r2SCAN+rVV10 predicts that a single N2 molecule on unsupported monolayer h-BN with a naphthalene-shaped ten-atom nanopore whose 8 edge atoms are singly H-passivated (the relaxed defect's two sides differ, and one is called the upper, in its physisorption well on the upper side on the way in) has a r_NN of the molecule of 1.099 Å, a greatest distance by which a membrane atom is displaced of 0.24 Å and a total spin magnetic moment of 0.00 Bohr magnetons.